1. TaNbN [P4/nmm], (100) surface, 4.7 Å film: PBEsol work function 3.88 eV